{"compound": "CdSe3I2", "space_group": "#2", "method": "r2SCANh", "magnetic moment [μB per atom]": 0.0}
{"compound": "ZrTi3Si4 (zirconium titanium silicide)", "space_group": "#59", "system": "(112) slab", "method": "DFT (r2SCAN)", "r2SCAN molecular adsorption energy of CH4 [eV]": -0.24}
{"compound": "Cs4Rb2C32Te9", "space_group": "Pmm2", "method": "r2SCAN+rVV10", "volumetric mass density [g/cc]": 3.79, "energy above the convex hull of competing phases [meV per atom]": 39, "atomisation energy per atom [eV/atom]": 6.08, "electronic DOS g(E_F) [per eV per atom]": 0.11}
{"compound": "HfTi2B6", "space_group": "R-3m", "method": "DFT (r2SCAN)", "magnetic moment [μB per atom]": 0.0}
{"compound": "Mo2Ni3Ge (molybdenum nickel germanide)", "space_group": "#194", "method": "DFT (r2SCAN)", "enthalpy of formation [eV/atom]": -0.2}
{"compound": "CaCu7O12 (calcium copper oxide)", "space_group": "#204", "system": "(110) slab", "method": "RPBE", "remark": "relaxed again to a volume 8% larger than its try's", "adsorption energy of atomic hydrogen at the GGA-RPBE level [eV]": -2.17, "adsorption energy of atomic chlorine at the GGA-RPBE level [eV]": 0.38, "RPBE adsorption energy difference E_ads(H) − E_ads(Cl) [eV]": -2.55}
{"compound": "Pt6SnTe (platinum tin telluride)", "space_group": "#107", "method": "DFT (r2SCAN)", "shear modulus [GPa]": 47, "elastic modulus [GPa]": 130}
{"compound": "TiTaFeCoAs2(021) surface", "space_group": "#31", "system": "no spin", "method": "DFT (PBEsol)", "remark": "may be polar", "E_surf [J/m2]": 2.3}
{"compound": "LiZn2BO4", "space_group": "#7", "system": "fluorine-on-oxygen substitution", "method": "a hydrogen-like model (on r2SCAN's band mass)", "remark": "a hydrogen-like estimate", "E_C − E_D of the dopant (HSE06) [eV]": 0.09, "distance of the deepest charge transition level from the closer band edge, calculated with HSE06 [eV]": 0.09}
{"compound": "Ce-Pt compound CePt8", "space_group": "#139", "system": "compare: mixture", "method": "BEEF-vdW", "BEEF-vdW formation energy [eV/atom]": -0.423, "σ(ΔE_f) over the BEEF-vdW ensemble [eV/atom]": 0.043, "uncertainty in the energy above the competing-phase mixture [meV per atom]": 41, "proportion of ensemble members predicting it to be more stable than the competing-phase mixture [%]": 13}
{"compound": "LaO(NO3)", "space_group": "#190", "method": "G0W0@r2SCAN", "calculated G0W0 band gap [eV]": 4.27}
{"compound": "WNiP (tungsten nickel phosphide)", "space_group": "#189", "method": "DFT (LDA)", "shear modulus [GPa]": 103, "elastic modulus [GPa]": 276}
{"compound": "Y2ThNi2", "space_group": "C2/m", "system": "(10-1) surface, no spin", "method": "DFT (r2SCAN)", "work function [eV]": 2.7}
{"compound": "LaTi3NbN5 (lanthanum titanium niobium nitride)", "space_group": "#25", "method": "DFT (r2SCAN)", "cell volume per atom [Å3/atom]": 11}
{"compound": "Ti3GaGe2Sb2Te", "space_group": "P-4m2", "method": "DFT (r2SCAN)", "calculated band gap [eV]": 0.0}
{"compound": "Sc3AsSe", "space_group": "#129", "method": "DFT (r2SCAN)", "average surface energy of the equilibrium crystal shape [J/m2]": 0.65, "area fraction of the dominant facet family in the Wulff shape [%]": 52, "flatness of the minimum-surface-energy crystal shape": 2.15, "degree of elongation of the equilibrium particle shape": 1, "Wadell sphericity of the Wulff polyhedron": 0.81, "formation energy ΔE_f for a 5 nm crystallite [eV/atom]": -1.258}